Calculated properties

Ti(OMe)4 adsorbed on α-cristobalite SiO2(101) with 4.9 single silanols per nm², coverage 0.61 per nm², intact by rev-vdW-DF2//r2SCAN+rVV10 (remark: the same calculation in r2SCAN+rVV10 missed its lab check; counts from the monomer, though the vapour can be largely dimers) => adsorption energy E_ads (negative = exothermic) -1.07 eV
H2S on clean amorphous HfO2, coverage 0.84 per nm², intact by RPBE-D3//r2SCAN+rVV10 (remark: not checked against measurements; one small patch, and a learned potential made the glass; at best metastable, as a reacted form is lower in r2SCAN+rVV10) => adsorption energy E_ads (negative = exothermic) -0.88 eV
octafluorocyclobutane adsorbed on hydroxylated α-Al2O3(0001), with 15.3 bridging OH per nm², coverage 0.73 per nm², intact by rev-vdW-DF2//r2SCAN+rVV10 (remark: not checked against measurements) => adsorption energy E_ads (negative = exothermic) -0.34 eV
PH3 adsorbed on CH3-terminated Si(111), with one CH3 on each top Si atom, coverage 0.87 per nm², intact by RPBE-D3//r2SCAN+rVV10 (remark: not checked against measurements) => adsorption energy E_ads (negative = exothermic) -0.14 eV